* VPO4 (Pnma): r²SCAN+U and HSE06 high-frequency dielectric constant 3.28, ε_ion 4.45, real part of the refractive index 1.81, birefringence 0.106, normal-incidence reflectance below the band gap 0.083, electronic polarisability 7.22 Å³ per formula unit
* Cu₃KS₂ (C2/m): r2SCAN meta-GGA u_rms(S) along a at 298 K 0.104 Å, RMS atomic displacement (S, b axis, 298 K) 0.116 Å, root-mean-square displacement of sulfur along the c axis at 298 K 0.124 Å
* GaMnLa₃S₇ (P6₃): r2SCAN meta-GGA (remark: without LO-TO splitting) highest optical phonon frequency at Γ 380 cm⁻¹
* GeSiS4 (I-4): r2SCAN meta-GGA c_v at 298 K 0.552 J/(g K)
* AlLa₃O₆ (Cmc2₁): r2SCAN meta-GGA highest LO frequency of the IR-active modes 758 cm⁻¹
* Mn₂NdO₅ (Pbam), calculated at 300 K: r²SCAN+U median mean free path of heat carriers 120 nm, thermal-conductivity-weighted median phonon group velocity 3.4 km/s, median τ_ph (heat carriers) 25 ps
* Ba₃Se₂S (P-3m1), holes: r²SCAN with spin–orbit coupling thermoelectric power at room temperature and a carrier density of 1e+18 cm⁻³ 545 uV/K, thermoelectric power at room temperature and a carrier density of 1e+19 cm⁻³ 351 uV/K, thermoelectric power at room temperature and a carrier density of 1e+20 cm⁻³ 176 uV/K, thermoelectric power at room temperature and a carrier density of 1e+21 cm⁻³ 86 uV/K
* chalcopyrite ZnGeAs₂ (I-42d): r2SCAN meta-GGA one-dimensional rms displacement of Zn atoms at 298 K 0.105 Å, one-dimensional rms displacement of Ge atoms at 298 K 0.087 Å, one-dimensional rms displacement of As atoms at 298 K 0.088 Å
* ZnMg₂SeS₂ (Cmc2₁), calculated at 600 K: r2SCAN meta-GGA wavenumber below which modes carry 50% of the heat in a polycrystal with 100 nm grains 62 cm⁻¹, wavenumber below which modes carry 90% of the heat in a polycrystal with 100 nm grains 163 cm⁻¹
* P2S7 (P21/c): r²SCAN+rVV10 u_rms(P) along a at 298 K 0.136 Å, RMS atomic displacement (P, b axis, 298 K) 0.152 Å, root-mean-square displacement of phosphorus along the c axis at 298 K 0.161 Å, u_rms(S) along a at 298 K 0.158 Å, RMS atomic displacement (S, b axis, 298 K) 0.174 Å, root-mean-square displacement of sulfur along the c axis at 298 K 0.188 Å
* CsNa3P4O12·4H2O (Imm2): r2SCAN meta-GGA (remark: signs depend on the cell's orientation) nonlinear optical coefficient d31 0.59 pm/V, nonlinear optical coefficient d32 -0.38 pm/V, nonlinear optical coefficient d33 0.09 pm/V
* SnZrCrO₆ (P4₂nm), calculated at 300 K: r²SCAN+U cubic-to-harmonic force ratio in percent at classical thermal displacements 14, 4ph percentage of the scattering rate of heat-carrying modes 4, off-diagonal contribution to lattice thermal conductivity in percent 7
* NbTa₉O₂₅ (I-4): r2SCAN meta-GGA stiffness coefficient c16 -55.8 GPa
* In₂S (P31m), holes: r²SCAN with spin–orbit coupling (remark: The undoped crystal's own electrons and holes change the coefficient by 10 μV/K or more up to 10²⁰ per cm³ at 300 K, up to 10²⁰ at 600 K and up to 10²¹ at 900 K, and the second set's often at heavier doping and lower temperature too. Those values hang on the overlap, and on giving electrons and holes the same relaxation time. r2SCAN can close a real gap. HSE06 gives these bands no gap) thermoelectric power at 600 K and a carrier density of 1e+18 cm⁻³ 54 uV/K, thermoelectric power at 600 K and a carrier density of 1e+19 cm⁻³ 55 uV/K, thermoelectric power at 600 K and a carrier density of 1e+20 cm⁻³ 64 uV/K, thermoelectric power at 600 K and a carrier density of 1e+21 cm⁻³ 57 uV/K
* Ag3Bi3SnSe8 (R-3m): HSE06 with spin–orbit coupling thermoelectric power of the undoped crystal parallel to the a axis at room temperature 79 uV/K, thermoelectric power of the undoped crystal parallel to the a axis at 600 K 26 uV/K, thermoelectric power of the undoped crystal parallel to the a axis at 900 K 38 uV/K, thermopower S (undoped, c direction, 300 K) 606 uV/K, thermopower S (undoped, c direction, 600 K) 326 uV/K, thermopower S (undoped, c direction, 900 K) 232 uV/K
* LaInAs₂O₈ (I-4), calculated at 600 K: r2SCAN meta-GGA κ_lat (a axis) 1.4 W/m·K, phonon thermal conductivity along b 1.4 W/m·K, lattice thermal conductivity along the c axis 0.98 W/m·K
* CrBaAsO₆ (P312): r²SCAN+U and HSE06 (remark: signs depend on the cell's orientation) piezo constant e14 0.01 C/m2, piezo constant e22 -0.06 C/m2
* Sr₄SeS₃ (C2/m): r²SCAN+rVV10 u_rms(Sr) along a at 298 K 0.091 Å, RMS atomic displacement (Sr, b axis, 298 K) 0.090 Å, root-mean-square displacement of strontium along the c axis at 298 K 0.092 Å, u_rms(Se) along a at 298 K 0.091 Å, RMS atomic displacement (Se, b axis, 298 K) 0.091 Å, root-mean-square displacement of selenium along the c axis at 298 K 0.090 Å
* alpha-CoI2 (P-3m1), at 300 K: r²SCAN+U+rVV10 median group speed of heat-carrying modes in the direction of poorest heat conduction 1.2 km/s, median heat-carrier lifetime in the least thermally conductive direction 29 ps
* BaPdPtO6 (P312), at 300 K: r2SCAN meta-GGA cubic-to-harmonic force ratio in percent at classical thermal displacements 14, 4ph percentage of the scattering rate of heat-carrying modes 7, off-diagonal contribution to lattice thermal conductivity in percent 2
* Ni₄Co₄Fe (I4/mmm): DFT (PBEsol) current-weighted average electron MFP ⟨ℓ⟩ at room temperature 64 nm, current spin polarization (majority spin positive) 94 %
* SrBaTe₄ (P4/nbm): HSE06 with spin–orbit coupling undoped electrical conductivity over relaxation time at 600 K 0.0010 ×10¹⁸ per Ω m s, undoped electrical conductivity over relaxation time at 900 K 0.039 ×10¹⁸ per Ω m s
* HfSc₃Rb₃Se₈ (R-3m): r²SCAN+rVV10 one-dimensional rms displacement of Rb atoms at 0 K 0.052 Å, one-dimensional rms displacement of Sc atoms at 0 K 0.048 Å, one-dimensional rms displacement of Hf atoms at 0 K 0.035 Å, one-dimensional rms displacement of Se atoms at 0 K 0.042 Å
* SnTaP₃O₁₂ (R3c): r2SCAN meta-GGA (remark: signs depend on the cell's orientation) nonlinear optical coefficient d33 -1.84 pm/V, nonlinear optical coefficient d22 1.20 pm/V, nonlinear optical coefficient d31 0.72 pm/V